With r²SCAN+SOC, we obtain for Sr3Ca3SnS8 (R-3m) a VB split-off energy of 0.10 eV, a spin splitting of the valence band of 0.00 meV, a valence-band spin-splitting coefficient α of 0.00 eV Å, a conduction-band spin splitting Δ_c of 0.00 meV and a spin-splitting coefficient α_CB of 0.00 eV Å.

With r2SCAN, we obtain for tetragonal MnNi6Al (P4/mmm, #123) a volume per atom of 11.1 Å3/atom.

With r²SCAN+rVV10, we obtain for monoclinic Ba2LaInSe4 (P2/m, #10) a mean Bader effective charge Q_B of Ba of 1.43 e, a mean Bader effective charge Q_B of La of 1.83 e, a mean Bader effective charge Q_B of In of 0.57 e and a mean Bader effective charge Q_B of Se of -1.32 e.

With r2SCAN, we obtain for tetragonal SrMg2Ag2 (I4/mmm, #139) a nearest-neighbour Ag–Ag distance of 2.80 Å, a shortest Mg–Ag distance of 2.83 Å and a shortest Sr–Ag distance of 3.44 Å.

Calculations on hexagonal Y3Ge5 (P-62c, #190) with r2SCAN yield a real permittivity ε′ at 633 nm of 4.1 and an ε_2 at 633 nm of 26.

With r2SCAN, we obtain for Sc3NS2 (P-3m1) a mean Bader effective charge Q_B of Sc of 1.69 e, a mean Bader effective charge Q_B of N of -2.00 e and a mean Bader effective charge Q_B of S of -1.53 e.

Calculations on Y4AlSi4 (C2/m) with r2SCAN yield a plasma energy ħω_p of 2.78 eV, a root mean square (RMS) electron velocity on the Fermi surface of 3.74 ×10⁵ m/s, a ρλ of 25.9 ×10⁻¹⁶ Ω m², a smallest principal plasma frequency of 2.48 eV, a maximum Drude plasma frequency of 3.25 eV and a ρλ product along the best axis of 19.3 ×10⁻¹⁶ Ω m².

Calculations on rhombohedral Pd3Au2Sn2 (R-3m, #166) with HSE06 yield a theoretical energy band gap of 0.00 eV.

Calculations on hexagonal CuGe (P63/mmc, #194) with r2SCAN yield a n(Cu 3d) per atom summed over filled states of 9.7, an occupied Cu 3d band centre relative to E_F of -3.89 eV, a n(Ge 4s) per atom summed over filled states of 1.7, an occupied Ge 4s band centre relative to E_F of -8.44 eV, a n(Ge 4p) per atom summed over filled states of 2.9 and an occupied Ge 4p band centre relative to E_F of -3.52 eV.

Calculations on rhombohedral Sc4Rh2PdIn (R-3m, #166) with r2SCAN yield an unscreened Drude plasma frequency ħω_p of 4.80 eV, a smallest principal Drude plasma energy ħω_p of 4.44 eV, a lowest plasmon energy ħω_pl of 12.60 eV, a −Re(ε)/Im(ε) at a wavelength of 633 nm of 0.15, a solar absorptivity of the opaque material of 42 % and a daylight transmission at 10 nm thickness of 49 %.

With r2SCAN, we obtain for tetragonal V2Sn (I4/mmm, #139) a nearest-neighbour V–V distance of 2.67 Å and a shortest V–Sn distance of 2.83 Å.

Calculations on orthorhombic SrAcPd2 (Amm2, #38) with r2SCAN yield an electronic density of states N(E_F) with SO coupling of 0.52 per eV per atom.

With r2SCAN, we obtain for C15 DyMn2 a C11 of 113 GPa, a C12 of 28.3 GPa and a C44 of 47.3 GPa.

Calculations on orthorhombic RbLiP2O6 (Fdd2, #43) with r2SCAN yield an electron effective mass along c of 0.53 mₑ, an electron effective mass along [100] of 0.54 mₑ and an electron m* (∥ b) of 0.54 mₑ.

Calculations on tetragonal Pb2Cu(OH)2Cl3 (I41/acd, #142) with r²SCAN+SOC yield a spin splitting of the valence band of 0.00 meV, a valence-band spin-splitting coefficient α of 0.00 eV Å, a conduction-band spin splitting Δ_c of 0.00 meV and a spin-splitting coefficient α_CB of 0.00 eV Å.

With r²SCAN+rVV10, we obtain for orthorhombic SrPtBi3 (Pmn21, #31) a C_abs/V of a small sphere in water (400–700 nm) of 15 μm²/μm³ and a C_abs/V of a small sphere in water (700–1350 nm) of 6.2 μm²/μm³.